Calculated properties

* diamond-structure Si (Fd-3m) in which B replaces 1.85% of the atoms (N_B = 9.2×10²⁰ cm⁻³), periodic array of neutral dopants, at the undoped r2SCAN lattice, site symmetry -43m: DFT-r2SCAN (remark: not checked against measurements) average distance from B to its nearest neighbors 2.107 angstrom, B off-centering distance 0.00 angstrom, avg. NN bond length of the replaced host atom (undoped) 2.357 angstrom